## CoYGe (P4/nmm)
r2SCAN results
modulus of elasticity in shear: 56.5 GPa
E-modulus: 140 GPa
negative ratio of transverse to axial strain: 0.24
ρ: 6.56 g/cm^3
hydrostatic bulk modulus: 89.3 GPa
universal elastic anisotropy index: 0.25

## neodymium metaphosphate (NdP3O9) (C222_1)
r2SCAN results
modulus of elasticity in shear: 32.8 GPa
E-modulus: 86.0 GPa
negative ratio of transverse to axial strain: 0.31
ρ: 3.61 g/cm^3
hydrostatic bulk modulus: 73.4 GPa
universal elastic anisotropy index: 1.9

## ZnSnSbAs (R3m)
r²SCAN+rVV10 results
modulus of elasticity in shear: 28.2 GPa
E-modulus: 71.5 GPa
negative ratio of transverse to axial strain: 0.27
ρ: 5.68 g/cm^3
hydrostatic bulk modulus: 51.9 GPa
universal elastic anisotropy index: 0.74

## La5MgZn4 (P4/mmm)
r2SCAN results
modulus of elasticity in shear: 24.3 GPa
E-modulus: 61.9 GPa
negative ratio of transverse to axial strain: 0.27
ρ: 5.94 g/cm^3
hydrostatic bulk modulus: 44.9 GPa
universal elastic anisotropy index: 1.2